Calculated properties

## MnIr(110)/c-BN(110)
r²SCAN+rVV10 with HSE06 band edges results
remark: this method failed a lab check: a barrier's change between two metals on one substrate
electron barrier: 3.28 eV
hole barrier: 2.51 eV